compound, space group, functional, formation enthalpy [eV/atom]
In2TiBr6, "P-3, #147", r²SCAN+rVV10, -1.1
Fe2ScNbO6, "P1, #1", r²SCAN+U, -2.6
LiLaAl2, "Cmcm, #63", r2SCAN, -0.3
L1₁-ordered PtCu, -, PBE, -0.2